| Compound | Symmetry | Case | measured | Method | Remark | Result |
|---|---|---|---|---|---|---|
| CaMn2P2 | #164 | uniaxial [0001] strain of -0.75% | - | HSE06 | doubtful | atomic volume 21.0 A^3/atom |
| Ag6SbAsO8 | #195 | - | - | HISS | doubtful | computed band gap 1.88 eV |
| HfNiP | #187 | under biaxial strain of -2.4% in the (0001) plane | - | HSE06 | without LO-TO splitting | maximum zone-center phonon frequency (no LO-TO splitting) 492 cm-1 |
| Pd | Fm-3m | -0.8% uniaxial strain along [111] | unstrained Pd (Fm-3m): band gap 0 eV (a metal, no gap) | HSE06 | - | computed band gap 0.00 eV |
| CaZnAl | #189 | - | - | HSE06 | - | computed band gap 0.00 eV |
| ordered Al0.25Ga0.75N | #215 | - | - | MS0 | - | AlN–GaN mixing energy (F-43m endmembers as reference) -0.987 meV per atom |
| ZrTe2 | R-3m | +1.2% uniaxial strain along [11-20] | - | HSE06+D3(BJ) | without LO-TO splitting | maximum zone-center phonon frequency (no LO-TO splitting) 233 cm-1 |
| PtCoNi2Si2 | #99 | - | - | PET-OMat-S (machine-learned potential) | - | frequency of the lowest Γ-point optical mode (negative values denote imaginary frequencies) 101.4 cm-1 |
| WTi5 | #155 | cell parameters taken from WAl5 | - | r2SCAN | - | frequency of the lowest Γ-point optical mode (negative values denote imaginary frequencies) 71.90 cm-1 |
| LiSePS | Pm | - | - | PET-OMAD-S (machine-learned potential) | - | atomic volume 18.4 A^3/atom |
| RuPdNi2 | P4/mmm | - | - | PBEsol | - | θD from the mean sound velocity 437.3 K |
| Hf2S | P-3m1 | - | - | AM05 | - | atomic volume 18.7 A^3/atom |
| distrontium stannate | #64 | - | - | LDA+U | - | average high-frequency dielectric constant 3.968; directionally averaged long-wavelength refractive index 1.992 |
| SnCdS2 | #164 | - | - | PBEsol | doubtful: the gap is so narrow that the bands may be crossed or inverted | computed band gap 0.03 eV |
| Pd2Ni | I4/mmm | +3% uniaxial strain along [001], other dimensions held | - | HSE06 | - | DOS near EF (about ±0.2 eV) 0.304 states/eV per atom; spin polarization ratio near the Fermi energy -33.61 %; maximum atom-resolved spin moment 1.380 Bohr magnetons; strain energy Es 7.973 meV per atom; uniaxial stress (+ tensile, − compressive) 6.078 GPa |
| MgAg2SnS4 | #121 | - | - | SevenNet-l3i5 (machine-learned potential) | - | Voigt–Reuss–Hill shear modulus 14.90 GPa; Hill Young's modulus EH 40.74 GPa; C11 60.16 GPa; C12 46.68 GPa; C13 44.12 GPa; C33 69.42 GPa |